DFT results

transition-state theory on ωB97M-V//r2SCAN+rVV10 run on amorphous SiO2 with 4.1 OH/nm², reaction CCTBA → Co2(CO)5(C6H10)* + CO (CCTBA = dicobalt hexacarbonyl tert-butylacetylene), in-plane cell area 1.45 nm², pressure of the gas 10 Pa (remark: r2SCAN+rVV10 missed its lab check on sticking probabilities; a lower path may exist; its electronic state is in doubt; one patch of a glass that a learned potential made; the saddle may be that of another motion; the slab has a lower form) finished: log10 of net reaction events per site per second at 150 °C, disregarding competing reactions = -5.7, log10 of net reaction events per site per second at 250 °C, disregarding competing reactions = -4.7, log10 of net reaction events per site per second at 350 °C, disregarding competing reactions = -4.0, log10 of net reaction events per site per second at 450 °C, disregarding competing reactions = -3.5